First-principles data

Calculations on Ba2AuN (space group R3m) with PET-OMAD-S (machine-learned potential) yield a mean atomic volume of 27.1 A^3/atom. Calculations on NaSrGaF6 (space group P312) with hybrid DFT (HSE06) (remark: without LO-TO splitting) yield a highest optical phonon frequency at Γ of 532 cm^-1. Calculations on VRh2Pd (space group P4/mmm, tetragonal) with HSEsol yield a theoretical Eg of 0.00 eV. With DFT-PBEsol, we obtain for Nb8Ir (space group I4/mmm, tetragonal) a near-Fermi-level density of states (DOS, window half-width ≈ 0.2 eV) of 0.816 states/eV per atom, a Hill-averaged shear modulus GH of 65.01 GPa, an aggregate Young's modulus Y (VRH) of 176.4 GPa, an elastic constant C11 of 321.6 GPa, an elastic constant C12 of 148.5 GPa and an elastic constant C13 of 152.6 GPa.